Computed values

harmonic transition-state theory on rev-vdW-DF2 run on SiN(CH3)2* → N(CH3)2* + Si* on Mo(110) (remark: this method missed its lab check on barriers) finished: log10(k_1/s⁻¹), forward step, T = 200 °C = 6.9, log10(k_1/s⁻¹), forward step, T = 300 °C = 7.8, log10(k_1/s⁻¹), forward step, T = 400 °C = 8.4, log10 of the reverse reaction rate per site in s⁻¹ at unit coverages and 300 °C = 5.6
harmonic transition-state theory on optB88-vdW//rev-vdW-DF2 run on the reaction H2* + Cl* → HCl* + H* on Mo/Si-terminated tetragonal MoSi2(110) (remark: the same calculation in rev-vdW-DF2 missed its lab check on barriers) finished: log10 k_fwd (s⁻¹ per site, unit coverages) at 200 °C = -1.6, log10 k_fwd (s⁻¹ per site, unit coverages) at 300 °C = 0.8, log10 k_fwd (s⁻¹ per site, unit coverages) at 400 °C = 2.5, log10 of the reverse reaction rate per site in s⁻¹ at unit coverages and 300 °C = 11.6
harmonic transition-state theory on RPBE//rev-vdW-DF2 run on step from cyclo[CH(O)CHCHCHCHCH]* and O* (initial state) to cyclo[CCHCH(O)CHCHCH]* and OH* (final state) on the Ru(10-15) facet finished: log10 k_fwd (s⁻¹ per site, unit coverages) at 200 °C = -0.4, log10 k_fwd (s⁻¹ per site, unit coverages) at 300 °C = 1.9, log10 k_fwd (s⁻¹ per site, unit coverages) at 400 °C = 3.6, log10 of the reverse reaction rate per site in s⁻¹ at unit coverages and 300 °C = 6.6
harmonic transition-state theory on optB88-vdW//rev-vdW-DF2 run on step from cyclo[C(CHCH)CHCHCHCH]* and O* (initial state) to cyclo[C(CHCH)CCHCHCH]* and OH* (final state) on the Rh(211) facet (remark: the same calculation in rev-vdW-DF2 missed its lab check on barriers) finished: log10 k_fwd (s⁻¹ per site, unit coverages) at 200 °C = 3.6, log10 k_fwd (s⁻¹ per site, unit coverages) at 300 °C = 5.3, log10 k_fwd (s⁻¹ per site, unit coverages) at 400 °C = 6.5, log10 of the reverse reaction rate per site in s⁻¹ at unit coverages and 300 °C = 3.7
harmonic transition-state theory on optB88-vdW//rev-vdW-DF2 run on the reaction chain-C6* → CCCC* + C2* on Ir(111), chain-C6: a chain of bare carbon atoms (remark: the same calculation in rev-vdW-DF2 missed its lab check on barriers) finished: log10(k_1/s⁻¹), forward step, T = 200 °C = -10.1, log10(k_1/s⁻¹), forward step, T = 300 °C = -6.2, log10(k_1/s⁻¹), forward step, T = 400 °C = -3.3, log10 of the reverse reaction rate per site in s⁻¹ at unit coverages and 300 °C = 2.5
harmonic transition-state theory on rev-vdW-DF2 run on the reaction CHNH* → CH* + NH* on Al/Ir-terminated IrAl(110) (remark: this method missed its lab check on barriers) finished: log10(k_1/s⁻¹), forward step, T = 200 °C = 0.1, log10(k_1/s⁻¹), forward step, T = 300 °C = 2.3, log10(k_1/s⁻¹), forward step, T = 400 °C = 4.0, log10 of the reverse reaction rate per site in s⁻¹ at unit coverages and 300 °C = 3.6
harmonic transition-state theory on RPBE//rev-vdW-DF2 run on *AlI2 + *CoCl2 → *AlClI2 + *CoCl on the mixed Al/Co-terminated CoAl(110) surface (remark: a bond is so stretched that an adsorbate may be little more than its pieces; close to its periodic image, so may depend on the cell's size; only an estimate, as no saddle converged; further bonds break past the saddle) finished: log10 k_fwd (s⁻¹ per site, unit coverages) at 200 °C = 13.0, log10 k_fwd (s⁻¹ per site, unit coverages) at 300 °C = 13.1, log10 k_fwd (s⁻¹ per site, unit coverages) at 400 °C = 13.1
harmonic transition-state theory on RPBE//rev-vdW-DF2 run on Cu(CH3C(O)CHC(CH2)O)(acac)* → Cu(acac)* + CH3C(O)CHC(CH2)O* on the Cu(111) surface, acac: acetylacetonate finished: log10(k_1/s⁻¹), forward step, T = 200 °C = 6.7, log10(k_1/s⁻¹), forward step, T = 300 °C = 7.7, log10(k_1/s⁻¹), forward step, T = 400 °C = 8.3, log10 of the reverse reaction rate per site in s⁻¹ at unit coverages and 300 °C = 6.3